Within r2SCAN+U, Tl2Ni(SeO4)2·6H2O (space group P21/c) is found to have a mh* (19° from a) of 3.0 mₑ, a mh* (∥ b) of 7.3 mₑ and a mh* (19° from c*) of 8.3 mₑ. Within DFT (r2SCAN), CsFeIO6 (space group P312) is found to have a hole effective mass in the ab plane of 6.2 mₑ. Sr3As14 (space group P21/c) was studied in r2SCAN+rVV10, where its hole effective mass mh* at 11° from the (100) normal equals 0.73 mₑ, its effective hole mass along a direction tilted 11° from the c axis equals 0.92 mₑ and its mh* (∥ b) equals 1.6 mₑ. Within r2SCAN+rVV10, Rb2Ce2VSe6 (space group C2/m) is found to have a hole mass along an axis tilted 13° from [10−1] of 17 mₑ, a hole mass along an axis tilted 2° from [101] of 32 mₑ and a mh* (∥ b) of 33 mₑ. Within r2SCAN+rVV10, RbKCuCl4 (space group P21/m) is found to have a mh* (16° from c*) of 30 mₑ and a mh* (16° from a) of 44 mₑ. KTmTe2 (space group R-3m) was studied in r2SCAN+rVV10, where its hole effective mass in the ab plane equals 0.36 mₑ and its effective hole mass along the crystallographic c axis equals 2.4 mₑ. Within DFT (r2SCAN), ordered Sr2NBr0.5Cl0.5 (space group R-3m) is found to have a hole effective mass in the ab plane of 10 mₑ and an effective hole mass along the crystallographic c axis of 48 mₑ. Ag2ZnSnCl6 (space group R3) was studied in DFT (r2SCAN), where its hole effective mass in the ab plane equals 1.9 mₑ and its effective hole mass along the crystallographic c axis equals 1.5 mₑ. Within DFT (r2SCAN), La3O3Cl (space group R-3) is found to have a hole effective mass in the ab plane of 2.6 mₑ and an effective hole mass along the crystallographic c axis of 7.8 mₑ. InZrF5 (space group P21/c) was studied in DFT (r2SCAN), where its mh* (∥ b) equals 3.9 mₑ, its effective hole mass along a direction tilted 3° from the c axis equals 4.5 mₑ and its hole effective mass mh* at 3° from the (100) normal equals 19 mₑ. Ca2ScF7 (space group P21/c) was studied in DFT (r2SCAN), where its hole effective mass mh* at 6° from the (100) normal equals 24 mₑ. GdAg3Cl6 (space group C2) was studied in r2SCAN+rVV10, where its effective hole mass mh parallel to [10−1] equals 0.60 mₑ and its effective hole mass mh parallel to [101] equals 12 mₑ. Within r2SCAN+rVV10, Tl2SrTa2O7 (space group C2/m) is found to have a hole effective mass mh* at 2° from the (100) normal of 0.97 mₑ, a mh* (∥ b) of 1.1 mₑ and an effective hole mass along a direction tilted 2° from the c axis of 2.1 mₑ. K2SnF4 (space group Fdd2) was studied in DFT (r2SCAN), where its mh* (∥ b) equals 0.60 mₑ, its a-axis hole effective mass equals 1.0 mₑ and its effective hole mass along the crystallographic c axis equals 3.1 mₑ. Within r2SCAN+rVV10, KPb2NpCl8 (space group P2/m) is found to have a hole mass along an axis tilted 4° from [101] of 5.0 mₑ and an effective hole mass mh parallel to [10−1] of 50 mₑ. Within r2SCAN+U, Ba(VO)2(HSeO3)2(SeO3)2 (space group P21/c) is found to have a mh* (9° from a) of 4.3 mₑ, a mh* (9° from c*) of 11 mₑ and a mh* (∥ b) of 42 mₑ.